DFT results

Within DFT-r2SCAN, a neutral vacant tantalum site (site 3 of 3) in triclinic MoTa3 [P-1, no. 2] (simulation box of 32 atoms) is found to have a largest displacement of a host atom of 0.173 Å.